Simulation summary

With hybrid DFT (HSE06), we obtain for Nb substituting for Zr in Zr4RhGe (I422) (1 in 16) a substitution energy of 0.55 eV.

Calculations on Ni-site Co (CoNi) in monoclinic Ca3PtPd2Ni6 (No. 12) (1/18 substitution) with DFT (PBEsol) (remark: doubtful: it relaxed to a cell whose proportions differ from the given one's by over 8%) yield a substitution energy of 0.49 eV.

Calculations on Be substituting for Al (next to 4 As) in Al3As2Sb (Pmn21) (1 in 12) with hybrid DFT (HSE06) yield a computed largest spacing between adjacent energy levels near the Fermi level of 1.128 eV and a computed electronic gap between occupied and empty levels of 0.000 eV.

With hybrid DFT (HSE06), we obtain for a neutral vanadium vacancy (Vac_V) in monoclinic Mg2V2O7 (magnesium pyrovanadate) (No. 15) (supercell of 44 atoms) a computed largest spacing between adjacent energy levels near the Fermi level of 2.670 eV, a computed electronic gap between occupied and empty levels of 2.670 eV, a total magnetic moment per cell of 1 Bohr magnetons and a highest spin magnetic moment among all atomic sites of 0.362 Bohr magnetons.

Calculations on orthorhombic Zr2ZnIn (No. 47) with DFT (r2SCAN) yield an enthalpy of formation of -0.34 eV/atom.

With DFT (LDA), we obtain for monoclinic Ge6Si5C (No. 6) a near-Fermi-level density of states (DOS, window half-width ≈ 0.4 eV) of 0.072 states/eV per atom.

With PET-MAD-S 1.6 (machine-learned potential), we obtain for the (100) face of tetragonal SrS3 (strontium trisulfide) (No. 113) (16.6 Å slab) a surface energy per unit area of 0.41 J/m2.

Calculations on a trigonal LiGaPb2O6(10-10) slab (No. 162) (14.0 Å slab) with DFT (r2SCAN) yield a surface energy per unit area of 1.25 J/m2.

With rVV10, we obtain for Nb-site Sb (SbNb) (site 2 of 2) in triclinic TaNb2MoS8 (No. 1) (1/4 substitution) a near-Fermi-level density of states (DOS, window half-width ≈ 0.4 eV) of 0.522 states/eV per atom.

Calculations on the (001) surface of Ti3MoC3 (Cmcm) (8.6 Å film) with DFT (LDA) yield a near-Fermi-level density of states (DOS, window half-width ≈ 0.2 eV) of 0.294 states/eV per atom.

With r2SCAN+SOC, we obtain for a neutral Ga vacancy (4-fold site) in Sr5InGa5 (P-6m2) (33-atom cell) a near-Fermi-level density of states (DOS, window half-width ≈ 0.4 eV) of 0.508 states/eV per atom.

With DFT (LDA), we obtain for cubic MgScRhZn (No. 216) a near-Fermi-level density of states (DOS, window half-width ≈ 0.2 eV) of 0.609 states/eV per atom and an average Fermi velocity of 5.723 10⁵ m/s.